Simulation summary

1. monoclinic Ag₃CuBr₄Cl₄ (C2/m, monoclinic): rVV10 E_f -0.55 eV per atom
2. orthorhombic GaTl₂In₃Pd₆ (Cmmm, orthorhombic): r²SCAN+SOC E_f -0.40 eV per atom
3. Mg4SnSiO8 (P3m1): r2SCAN meta-GGA E_f -2.64 eV per atom
4. CsKYInCl6 (R3): DFT-LDA (remark: doubtful: it includes the strain energy of another functional's geometry) E_f -2.03 eV per atom
5. orthorhombic Al₅Ga₂P₇ (Imm2, orthorhombic): DFT-LDA (remark: doubtful: it includes the strain energy of another functional's geometry) E_f -0.57 eV per atom
6. tetragonal Li₂NaRbSe₂ (P4mm, tetragonal): DFT (PBEsol) E_f -1.15 eV per atom
7. tetragonal AlNbHf₂ (P4/mmm, tetragonal): SCAN E_f -0.24 eV per atom
8. orthorhombic AlTi₂HfC₄ (Pmmm, orthorhombic): r²SCAN-L (remark: doubtful: it includes the strain energy of another functional's geometry) E_f -0.58 eV per atom
9. orthorhombic PtAuRuTi (Pmmm, orthorhombic): MACE-MPA-0 (machine-learned potential) E_f -0.45 eV per atom
10. Ti3WC4 (R-3m): SevenNet-0 (machine-learned potential) E_f -0.73 eV per atom
11. SrCaIr2Si2 (P4mm): MS-PBEl E_f -0.69 eV per atom
12. PbSiO3 (Pm-3m): MACE-MPA-0 (machine-learned potential) E_f -1.88 eV per atom; vs experiment: PbSiO3 (alamosite, P2/c): formation enthalpy -273.83 kcal/mol
13. tetragonal Sc₂Ca₃O₆ (I4/mmm, tetragonal): DFT (PBEsol) E_f -3.16 eV per atom
14. WTe2O8 (P-3m1): r2SCAN meta-GGA (remark: doubtful: it includes the strain energy of another functional's geometry) E_f -1.09 eV per atom
15. trigonal Zn₂Cd₂MgSr (P3̄m1, trigonal): HSE06 hybrid DFT E_f -0.20 eV per atom
16. HgMg3S2Te2 (P3m1): DFT (PBEsol) E_f -0.86 eV per atom